Calculations on a surface Al atom (bonded to 3 N, and to Cl of the adsorbate; 1.7 Å below the adsorbate-free surface's top heavy atom; one of 3 alike) beside intact adsorbed SiCl4 on AlN(0001) slab with three F adatoms per four first-layer Al atoms (1.00 nm⁻² coverage) with r²SCAN ΔSCF on r²SCAN+rVV10 geometries (remark: its lab check passed, but had no case like this; the slab has an unscreened polarization field; the slab's own field lowers the top's lines by roughly 0.55 eV against the substrate's; its calibration, in a metal, may not carry over; at best metastable, as a reacted form is lower; a bond of the surface opens) yield a BE(Al 2p3/2) relative to E_vac of the surface prior to adsorption (single-line experimental calibration) of 80.55 eV.

With PBEsol ΔSCF on r²SCAN+rVV10 geometries, we obtain for a surface Al atom (bonded to 7 Al, and to Cl and Ta of the adsorbate; 0.3 Å above the adsorbate-free surface's top heavy atom) beside intact adsorbed TaCl5 on Al(111) (clean surface) (0.91 nm⁻² coverage) (remark: its lab check passed, but had no case like this) an Al 2p3/2 BE (vs. EF, one-point calibration to experiment) of 73.13 eV and an Al 2p3/2 CLS relative to the substrate component of 0.49 eV.